Mo2Se3Te in P3m1, As substituting for Se (site 1 of 3), under -3% of biaxial strain in the (0001) plane, 1 in 12
functional: PET-MAD-S 1.6+D3(BJ) (machine-learned potential)
substitution energy: 0.88 eV

Sb₂SnTe₄ in R-3m, No. 166, sheet, thickness of 2 layers
functional: DFT (PBEsol)
electron affinity: 4.45 eV